Simulation summary

Task: estimate the RPBE on r2SCAN+rVV10 geometries result for single W atom on a pristine graphene monolayer without a substrate (remark: the same calculation in r2SCAN+rVV10 missed its lab check).
Answer: binding energy (at its deepest site, against the free atom, positive if bound) 0.05 eV and energy relative to the free atom (at the transition state for passing through) 5.16 eV